r2SCAN+U+rVV10 predicts that PdFe2I8 [C2/m] has an n-type DOS effective mass of 5.0 m_0, a 300 K effective density of conduction-band states N_C of 2.8e+20 per cm³, an energy of the next same-spin conduction band above the lowest conduction band of 0.08 eV, an effective mass (holes) of 3.3 m_0, a hole density-of-states effective mass of 8.1 m_0 and a 300 K effective density of valence-band states N_V of 5.8e+20 per cm³.

r2SCAN+rVV10 gives C19H17ClO2 [P-1] an n-type DOS effective mass of 6.1 m_0, a 300 K effective density of conduction-band states N_C of 3.8e+20 per cm³, a gap to the next-higher conduction band of 0.09 eV, an effective mass (holes) of 15 m_0, a hole density-of-states effective mass of 8.5 m_0 and a 300 K effective density of valence-band states N_V of 6.3e+20 per cm³.

r2SCAN+rVV10 gives Al2Te3 [R3] an n-type DOS effective mass of 1.3 m_0, a 300 K effective density of conduction-band states N_C of 3.5e+19 per cm³, a gap to the next-higher conduction band of 0.40 eV, an effective mass (holes) of 1.5 m_0, a hole density-of-states effective mass of 3.4 m_0 and a 300 K effective density of valence-band states N_V of 1.5e+20 per cm³.

r2SCAN+rVV10 gives OsIBr3 [Cc] an n-type DOS effective mass of 6.6 m_0, a 300 K effective density of conduction-band states N_C of 4.3e+20 per cm³, an energy of the next same-spin conduction band above the lowest conduction band of 0.02 eV, an effective mass (holes) of 3.9 m_0, a hole density-of-states effective mass of 7.6 m_0 and a 300 K effective density of valence-band states N_V of 5.2e+20 per cm³.

r2SCAN predicts that GaMnCs2H6 [P-3m1] has an n-type DOS effective mass of 4.2 m_0, a 300 K effective density of conduction-band states N_C of 2.2e+20 per cm³, a gap to the next-higher conduction band of 0.00 eV, an effective mass (holes) of 6.1 m_0, a hole density-of-states effective mass of 9.7 m_0 and a 300 K effective density of valence-band states N_V of 7.6e+20 per cm³.

r2SCAN predicts that ordered Ge0.5Si0.5 [P-6m2] has an n-type DOS effective mass of 2.0 m_0, a 300 K effective density of conduction-band states N_C of 7.1e+19 per cm³, a gap to the next-higher conduction band of 0.46 eV, an effective mass (holes) of 0.36 m_0, a hole density-of-states effective mass of 0.57 m_0 and a 300 K effective density of valence-band states N_V of 1.1e+19 per cm³.

r2SCAN predicts that GeSi15 [P1] has an n-type DOS effective mass of 1.0 m_0, a 300 K effective density of conduction-band states N_C of 2.5e+19 per cm³, a gap to the next-higher conduction band of 0.05 eV, an effective mass (holes) of 0.32 m_0, a hole density-of-states effective mass of 1.1 m_0 and a 300 K effective density of valence-band states N_V of 2.9e+19 per cm³.

r2SCAN+rVV10 gives SnIn2SrCl6 [R3] an n-type DOS effective mass of 2.7 m_0, a 300 K effective density of conduction-band states N_C of 1.1e+20 per cm³, a gap to the next-higher conduction band of 0.45 eV, an effective mass (holes) of 1.6 m_0, a hole density-of-states effective mass of 1.5 m_0 and a 300 K effective density of valence-band states N_V of 4.6e+19 per cm³.

r2SCAN+rVV10 predicts that C12H11NO4 [P-1] has an n-type DOS effective mass of 5.0 m_0, a 300 K effective density of conduction-band states N_C of 2.8e+20 per cm³, a gap to the next-higher conduction band of 0.03 eV, an effective mass (holes) of 18 m_0, a hole density-of-states effective mass of 12 m_0 and a 300 K effective density of valence-band states N_V of 9.9e+20 per cm³.

r2SCAN+U predicts that CsMoS2O8 [P-3] has an n-type DOS effective mass of 9.4 m_0, a 300 K effective density of conduction-band states N_C of 7.2e+20 per cm³, an energy of the next same-spin conduction band above the lowest conduction band of 0.01 eV, a separation between E_c↑ and E_c↓ of 0.14 eV, an effective mass (holes) of 17 m_0 and a hole density-of-states effective mass of 15 m_0.

r2SCAN gives rutile-type PdF2 an n-type DOS effective mass of 1.9 m_0, a 300 K effective density of conduction-band states N_C of 6.6e+19 per cm³, an energy of the next same-spin conduction band above the lowest conduction band of 0.44 eV, an effective mass (holes) of 2.0 m_0, a hole density-of-states effective mass of 6.1 m_0 and a 300 K effective density of valence-band states N_V of 3.8e+20 per cm³.

r2SCAN+rVV10 predicts that Si3PH9 [P21/c] has an n-type DOS effective mass of 2.7 m_0, a 300 K effective density of conduction-band states N_C of 1.1e+20 per cm³, a gap to the next-higher conduction band of 0.00 eV, an effective mass (holes) of 2.1 m_0, a hole density-of-states effective mass of 2.6 m_0 and a 300 K effective density of valence-band states N_V of 1.1e+20 per cm³.

r2SCAN+rVV10 gives YSe3 [C2] an n-type DOS effective mass of 0.83 m_0, a 300 K effective density of conduction-band states N_C of 1.9e+19 per cm³, a gap to the next-higher conduction band of 1.46 eV, an effective mass (holes) of 2.2 m_0, a hole density-of-states effective mass of 6.0 m_0 and a 300 K effective density of valence-band states N_V of 3.7e+20 per cm³.

r2SCAN predicts that TcCs2H9 [P-62m] has an n-type DOS effective mass of 3.3 m_0, a 300 K effective density of conduction-band states N_C of 1.5e+20 per cm³, a gap to the next-higher conduction band of 0.00 eV, an effective mass (holes) of 18 m_0, a hole density-of-states effective mass of 20 m_0 and a 300 K effective density of valence-band states N_V of 2.3e+21 per cm³.

r2SCAN+rVV10 gives Rb2S5 [P212121] an n-type DOS effective mass of 2.8 m_0, a 300 K effective density of conduction-band states N_C of 1.1e+20 per cm³, a gap to the next-higher conduction band of 0.00 eV, an effective mass (holes) of 6.1 m_0, a hole density-of-states effective mass of 7.0 m_0 and a 300 K effective density of valence-band states N_V of 4.7e+20 per cm³.

r2SCAN predicts that Ba2SrF8 [C2/m] has an n-type DOS effective mass of 9.0 m_0, a 300 K effective density of conduction-band states N_C of 6.8e+20 per cm³, an energy of the next same-spin conduction band above the lowest conduction band of 0.01 eV, an effective mass (holes) of 5.8 m_0, a hole density-of-states effective mass of 7.8 m_0 and a 300 K effective density of valence-band states N_V of 5.5e+20 per cm³.

r2SCAN+rVV10 gives ordered CsLaTe1.5S0.5 [P3m1] an n-type DOS effective mass of 1.5 m_0, a 300 K effective density of conduction-band states N_C of 4.4e+19 per cm³, a gap to the next-higher conduction band of 0.23 eV, an effective mass (holes) of 1.0 m_0, a hole density-of-states effective mass of 2.2 m_0 and a 300 K effective density of valence-band states N_V of 8.2e+19 per cm³.

r2SCAN+rVV10 gives PaCe3Li3Se8 [R-3m] an n-type DOS effective mass of 0.76 m_0, a 300 K effective density of conduction-band states N_C of 1.7e+19 per cm³, an energy of the next same-spin conduction band above the lowest conduction band of 0.05 eV, a separation between E_c↑ and E_c↓ of 0.23 eV, a hole density-of-states effective mass of 9.5 m_0 and a 300 K effective density of valence-band states N_V of 7.4e+20 per cm³.

r2SCAN+rVV10 gives SnS2C2N2 [P-1] an n-type DOS effective mass of 1.9 m_0, a 300 K effective density of conduction-band states N_C of 6.5e+19 per cm³, a gap to the next-higher conduction band of 0.52 eV, an effective mass (holes) of 1.1 m_0, a hole density-of-states effective mass of 2.6 m_0 and a 300 K effective density of valence-band states N_V of 1.1e+20 per cm³.

r2SCAN+rVV10 predicts that PuBr3·6H2O [P2/c] has an n-type DOS effective mass of 17 m_0, a 300 K effective density of conduction-band states N_C of 1.7e+21 per cm³, an energy of the next same-spin conduction band above the lowest conduction band of 0.00 eV, a separation between E_c↑ and E_c↓ of 1.64 eV, a hole density-of-states effective mass of 21 m_0 and a 300 K effective density of valence-band states N_V of 2.4e+21 per cm³.

r2SCAN+U gives MgMnO3 [R-3] an n-type DOS effective mass of 7.8 m_0, a 300 K effective density of conduction-band states N_C of 5.5e+20 per cm³, an energy of the next same-spin conduction band above the lowest conduction band of 0.07 eV, a separation between E_c↑ and E_c↓ of 0.66 eV, an effective mass (holes) of 3.6 m_0 and a hole density-of-states effective mass of 7.4 m_0.

r2SCAN predicts that Bi4Ba8O17 [P1] has an n-type DOS effective mass of 1.2 m_0, a 300 K effective density of conduction-band states N_C of 3.5e+19 per cm³, a gap to the next-higher conduction band of 0.57 eV, an effective mass (holes) of 0.87 m_0, a hole density-of-states effective mass of 1.3 m_0 and a 300 K effective density of valence-band states N_V of 3.8e+19 per cm³.

r2SCAN predicts that K6Ge2O7 [P21/c] has an n-type DOS effective mass of 0.46 m_0, a 300 K effective density of conduction-band states N_C of 7.7e+18 per cm³, a gap to the next-higher conduction band of 1.68 eV, an effective mass (holes) of 18 m_0, a hole density-of-states effective mass of 17 m_0 and a 300 K effective density of valence-band states N_V of 1.7e+21 per cm³.

r2SCAN+rVV10 predicts that Na6Br5Cl [C2/m] has an n-type DOS effective mass of 0.34 m_0, a 300 K effective density of conduction-band states N_C of 4.9e+18 per cm³, a gap to the next-higher conduction band of 1.75 eV, an effective mass (holes) of 2.7 m_0, a hole density-of-states effective mass of 5.2 m_0 and a 300 K effective density of valence-band states N_V of 2.9e+20 per cm³.